First-principles data

crystal	space group	theory	valence-band separation E_v1 − E_v2 [eV]
La₄PrN₅	No. 71	r²SCAN	0.03
BiAuTe2	R-3m	r2SCAN+rVV10	0.11